SnSiO4 (Cmmm), +1.5% shear strain between [001] and [010] by DFT (PBEsol) => elastic strain energy 0.567 meV per atom, shearing stress 1.207 GPa
In₂TeS (Pmn2₁), +2% uniaxial strain along [001] by DFT-LDA (remark: doubtful: it relaxed to a cell whose proportions differ from the given one's by over 8%) => elastic strain energy 2.627 meV per atom, uniaxial tensile stress (negative in compression) 1.537 GPa
CdI2-type SiS₂, -1.5% biaxial strain in the (0001) plane by r2SCAN+D3(BJ) => elastic strain energy 6.885 meV per atom, mean in-plane stress σ∥ (positive = tensile) -4.181 GPa
InGeSbSe₄ (R3m), +2.25% shear strain between [11-20] and [0001] by optB88-vdW => elastic strain energy 0.734 meV per atom, shearing stress 0.395 GPa
Cd4SSeTe2 (R3m), +1% biaxial strain in the (0001) plane by DFT (PBEsol) => elastic strain energy 1.447 meV per atom, mean in-plane stress σ∥ (positive = tensile) 0.767 GPa
Ag₂ZnSiSSe₃ (Cm), -2.4% biaxial strain in the (100) plane, other dimensions held by DFT-LDA => elastic strain energy 13.23 meV per atom, mean in-plane stress σ∥ (positive = tensile) -4.080 GPa
RbLiCd₃O₄ (Cm), +1% uniaxial strain along [010] by MACE-MPA-0 (machine-learned potential) => elastic strain energy 0.330 meV per atom, uniaxial tensile stress (negative in compression) 0.640 GPa
Ag3AuTeSe (R3), +0.8% biaxial strain in the (0001) plane by r2SCAN meta-GGA => elastic strain energy 0.713 meV per atom, mean in-plane stress σ∥ (positive = tensile) 0.619 GPa
Zn₅SSe₄ (R3m), -1.2% biaxial strain in the (11-20) plane by DFT (PBEsol) => elastic strain energy 2.466 meV per atom, mean in-plane stress σ∥ (positive = tensile) -1.525 GPa
MgHg₂Zn₃Te₆ (P3m1), -3.6% uniaxial strain along [0001], other dimensions held by DFT (PBEsol) => elastic strain energy 10.86 meV per atom, uniaxial tensile stress (negative in compression) -3.182 GPa
HfTi₂SiC₄ (P3m1), +0.8% biaxial strain in the (0001) plane by TM => elastic strain energy 1.092 meV per atom, mean in-plane stress σ∥ (positive = tensile) 1.703 GPa
Al₂Se₃ (Cc), +1% biaxial strain in the (001) plane by PBEsol+D3(BJ) => elastic strain energy 1.178 meV per atom, mean in-plane stress σ∥ (positive = tensile) 0.818 GPa
2H-CuAlO2 (P63/mmc), +0.8% biaxial strain in the (10-10) plane by DFT (PBEsol) => elastic strain energy 1.558 meV per atom, mean in-plane stress σ∥ (positive = tensile) 3.760 GPa
PbCO₂Cl (C2/m), -1% biaxial strain in the (010) plane by r2SCAN meta-GGA => elastic strain energy 0.941 meV per atom, mean in-plane stress σ∥ (positive = tensile) -0.929 GPa
Cs2MoOBr5 (I4mm), -3% biaxial strain in the (001) plane by CHGNet 0.3.0 (machine-learned potential) => elastic strain energy 2.173 meV per atom, mean in-plane stress σ∥ (positive = tensile) -0.327 GPa
wurtzite BeSe, +3% biaxial strain in the (11-20) plane, other dimensions held by DFT (PBEsol) => elastic strain energy 16.04 meV per atom, mean in-plane stress σ∥ (positive = tensile) 5.369 GPa
Ge2SiN4 (Fd-3m), +1% biaxial strain in the (111) plane by PET-OMat-S (machine-learned potential) => elastic strain energy 3.529 meV per atom, mean in-plane stress σ∥ (positive = tensile) 5.785 GPa
ringwoodite (Mg₂SiO₄), +1% biaxial strain in the (110) plane by rigid-ion Morse (force field) => elastic strain energy 2.078 meV per atom, mean in-plane stress σ∥ (positive = tensile) 3.400 GPa
SnGe₁₂Si₃ (P3m1), -3% biaxial strain in the (0001) plane by DFT (PBEsol) => elastic strain energy 21.32 meV per atom, mean in-plane stress σ∥ (positive = tensile) -5.170 GPa
Y₂Ru₂Zn (Immm), +1.2% shear strain between [010] and [100] by PET-MAD-S 1.6 (machine-learned potential) => elastic strain energy 0.393 meV per atom, shearing stress 0.511 GPa
CdLa₃O (Pm-3m), -1% uniaxial strain along [110] by OFR2 => elastic strain energy 1.065 meV per atom, uniaxial tensile stress (negative in compression) -0.963 GPa
MgAg₂SiSe₄ (I-42m), +3% uniaxial strain along [001] by r2SCAN meta-GGA => elastic strain energy 2.347 meV per atom, uniaxial tensile stress (negative in compression) 1.035 GPa
LaAgOSe (P4/nmm), -2% uniaxial strain along [001] by MACE-MPA-0 (machine-learned potential) => elastic strain energy 1.408 meV per atom, uniaxial tensile stress (negative in compression) -1.112 GPa
K₂TlVSe₄ (I-42m), -2% uniaxial strain along [001] by PET-OMat-S+D3(BJ) (machine-learned potential) => elastic strain energy 2.050 meV per atom, uniaxial tensile stress (negative in compression) -1.119 GPa
CsRbNa₂Ti₂O₆ (Amm2), +3.6% uniaxial strain along [100] by MACE-MPA-0 (machine-learned potential) => elastic strain energy 11.27 meV per atom, uniaxial tensile stress (negative in compression) 6.123 GPa
InScAl₃N₅ (R3m), -2.4% uniaxial strain along [0001] by MACE-MPA-0 (machine-learned potential) => elastic strain energy 6.129 meV per atom, uniaxial tensile stress (negative in compression) -6.429 GPa
GaAl₃N₄ (R-3m), -1% biaxial strain in the (0001) plane by r2SCAN meta-GGA => elastic strain energy 4.162 meV per atom, mean in-plane stress σ∥ (positive = tensile) -7.655 GPa
rock salt NaF, -3% biaxial strain in the (111) plane by PBEsol+D3 => elastic strain energy 6.643 meV per atom, mean in-plane stress σ∥ (positive = tensile) -3.028 GPa
AgZnPO₄ (I-4), +1.6% biaxial strain in the (001) plane by r2SCAN meta-GGA => elastic strain energy 1.187 meV per atom, mean in-plane stress σ∥ (positive = tensile) 0.853 GPa
AlSiCN (P3m1), +2.4% biaxial strain in the (0001) plane by r2SCAN meta-GGA => elastic strain energy 19.76 meV per atom, mean in-plane stress σ∥ (positive = tensile) 12.15 GPa
InGa2AlAs4 (Pmm2), +0.8% biaxial strain in the (001) plane by DFT (PBEsol) => elastic strain energy 0.943 meV per atom, mean in-plane stress σ∥ (positive = tensile) 0.780 GPa
Cu₂In₂S₃Te (C2), +2.4% shear strain between [100] and [010] by PET-MAD-S 1.6+D3(BJ) (machine-learned potential) => elastic strain energy 1.475 meV per atom, shearing stress 0.836 GPa